* NbRhTa₂ [P4₂/mmc]: r2SCAN meta-GGA L* value 85, colour parameter a* -1, colour coordinate b* -1, metric chroma C*ab 1
* GePd₃Sr₄ [Pmm2]: r2SCAN meta-GGA imaginary dielectric function ε2 (interband only) at 3 eV 9.0, imaginary dielectric function ε2 (interband only) at 5 eV 3.8
* BSe₃Tl [Cc]: r²SCAN shifted to the HSE06 gap computed onset energy in excess of the band gap Eg 0.56 eV, direct absorption onset at α = 10 μm⁻¹ 2.56 eV, direct absorption coefficient at 589 nm 0.00 per μm, ideal solar cell efficiency η (thickness L = 0.5 μm, direct absorption) 12.5 %
* Pt₃Ta [P2₁/m]: r2SCAN meta-GGA L* value 77, colour parameter a* 1, colour coordinate b* -2, metric chroma C*ab 3
* BiGa₂MgO₆ [C2/c]: r2SCAN meta-GGA Ga 4p PDOS per atom integrated over occupied states 0.8, gallium 4p band centre (filled states only, valence band top at zero) -4.14 eV, O 2p PDOS per atom integrated over occupied states 5.0, oxygen 2p band centre (filled states only, valence band top at zero) -3.16 eV
* C15H15Cl2N3O4 [P-1]: r²SCAN+rVV10 dNN(H–N) 1.01 Å, dNN(C–H) 1.08 Å, dNN(C–O) 1.22 Å, dNN(C–N) 1.32 Å, first-neighbor distance r(C–C) 1.38 Å, dNN(C–Cl) 1.73 Å
* Rb3Er3PuS8 [R-3m]: r²SCAN+rVV10 conduction-band density-of-states effective mass 6.4 mₑ, effective conduction band density of states (300 K) 4.1e+20 cm⁻³, energy offset of the next same-spin conduction band 0.09 eV, ΔE from CBM to opposite-spin CBM 1.15 eV, hole effective mass mh* 1.9 mₑ, hole density-of-states effective mass 2.1 mₑ
* NdIr2Si2 [I4/mmm]: r2SCAN meta-GGA (remark: metallic, and in good metals electrons carry most of the heat) bulk modulus divided by modulus of rigidity 1.51, longitudinal elastic wave velocity (vl) 5.31 km/s, S-wave velocity VS 3.15 km/s, average speed of sound 3.49 km/s, Debye temperature 403 K, minimum lattice contribution to the thermal conductivity 0.97 W/m-K
* CuSiV [Pnma]: r2SCAN meta-GGA EFG tensor eigenvalue Vzz for V 1.12 ×10²¹ V/m², EFG asymmetry (V) 0.55, abs(CQ) for V 1.41 MHz, highest nuclear quadrupole resonance frequency of vanadium 0.292 MHz, EFG tensor eigenvalue Vzz for Cu -1.01 ×10²¹ V/m², EFG asymmetry (Cu) 0.01
* ZrTi2AuN [P4/mmm]: r2SCAN meta-GGA max. atomic-sphere spin moment ms 0.38 μB, energy of the lowest competing magnetic order relative to the lowest altermagnetic order -39 meV per magnetic atom
* C₁₄H₁₆CuN₆S₂ [Cmc2₁]: r²SCAN+rVV10 computed Eg 1.4 eV
* Ca₂Cl₇Cs₂In [I4/mmm]: r²SCAN+rVV10 computed Eg 4.6 eV
* FeLaNi [Imma]: r2SCAN meta-GGA product of resistivity and electron mean free path along the least favourable axis 31.2 ×10⁻¹⁶ Ω m²
* Au₂La₄O [Cmce]: r2SCAN meta-GGA formation energy per atom -1.4 eV atom⁻¹
* TiNi2Si3 [I4/mmm]: r2SCAN meta-GGA average Bader charge of Ti 1.51 e, average Bader charge of Ni -1.13 e, average Bader charge of Si 0.25 e
* full-Heusler Pd₂SnTi: r2SCAN meta-GGA bare Drude plasma energy 3.75 eV, lowest plasmon frequency 13.27 eV, solar absorptivity of the opaque material 51 %, luminous transmittance T_lum for a 10 nm thin film 23 %, ⟨ε2^inter⟩ (800–2500 nm) 22